Computed values

[r²SCAN] aluminum sulfide (Al₂S₃) (C2/m): energy relative to the I41md structure = 9.60 meV/atom